DFT results

We ran HSE06 on C₃S₃Ta₄Ti₂ (space group C2/c, No. 15) and found that its calculated band gap with SOC is 0.00 eV.
When Mn3SbTe3 (space group P63/m) is calculated with r2SCAN+rVV10, the calculated band gap with SOC is 0.00 eV.
When PtSi₆₄ (space group P-43m, No. 215) is calculated with r2SCAN, the calculated band gap with SOC is 0.30 eV.
We ran r2SCAN on IrNi₂Zn₈ (space group C2/m, No. 12) and found that its calculated band gap with SOC is 0.00 eV.
When Ni2Pd3Au (space group P4/mmm) is calculated with r2SCAN, the calculated band gap with SOC is 0.00 eV.
We ran r2SCAN on IrAg2Sn8 (space group P-1) and found that its calculated band gap with SOC is 0.00 eV.
When ClPtTe (space group P4₂/mmc, No. 131) is calculated with HSE06, the calculated band gap with SOC is 0.00 eV.
When Pt₉Y₂Zn (space group P4/mmm, No. 123) is calculated with r2SCAN, the calculated band gap with SOC is 0.00 eV.